- Cu solute at the (11-23)[1-100] symmetrical tilt grain boundary in hcp Ru, solute coverage of one atom per 0.83 nm²: PBEsol (remark: the same calculation in r2SCAN missed its lab check) E$_{seg}$ at the most favorable segregation site, relative to a substitutional site in bulk Ru (negative if bound) -0.67 eV